Computed values

* SiMe3Cl adsorbed on α-cristobalite SiO2(101) with 2.4 OSiMe3 and 2.4 OH per nm², coverage 0.61 per nm², intact: rev-vdW-DF2//r2SCAN+rVV10 (remark: not checked against measurements; one of several forms of this termination) adsorbate binding energy Eb (more negative = stronger binding) -0.36 eV
* SiF2 adsorbed on bare monoclinic HfO2(-111), coverage 0.76 per nm², intact: rev-vdW-DF2//r2SCAN+rVV10 (remark: not checked against measurements; a bond of the surface opens) adsorbate binding energy Eb (more negative = stronger binding) -0.06 eV
* hexafluorobutadiene adsorbed on Si(100)-(2×1), with one Cl on each dimer atom, coverage 0.85 per nm², intact: RPBE-D3//r2SCAN+rVV10 (remark: not checked against measurements) adsorbate binding energy Eb (more negative = stronger binding) -0.23 eV
* RuO4 adsorbed on the fluorinated α-Al2O3(0001) surface with a bridging F density of 15.3 nm⁻², coverage 0.73 per nm², intact: RPA@PBEsol//r2SCAN+rVV10 (remark: not checked against measurements) adsorbate binding energy Eb (more negative = stronger binding) -0.21 eV